DFT results

r2SCAN+U+rVV10 run on triclinic Fe9Si13O29(OH)9N (P1) finished: energy of formation = -2.25 eV per atom
r2SCAN+rVV10 run on BaCa4Te5 (R-3m), neutral Te vacancy, Te-rich finished: defect formation energy = 4.39 eV
HSE06+D3 run on PbCd7Cl12F6 (P312) finished: calculated band gap with spin-orbit coupling = 3.16 eV, density = 4.59 g/cm³, energy above competing phases = 32 meV/atom
r2SCAN meta-GGA run on rhombohedral TiW4C5 (R-3m), (01-18) face finished: work function = 5.04 eV
r2SCAN meta-GGA run on ScTiN (Cmmm), (130) surface finished: surface energy = 1.76 J/m²
r2SCAN+rVV10 run on tetragonal CaMnSi (P4/nmm) finished: density = 3.32 g/cm³, energy above competing phases = -55 meV/atom, cohesive energy = 4.03 eV/atom
r2SCAN+rVV10 run on tetragonal VMnP (P4/nmm) finished: energy of formation = -0.74 eV per atom
r2SCAN meta-GGA run on Cu3Al (Pmmn) finished: bulk modulus = 152 GPa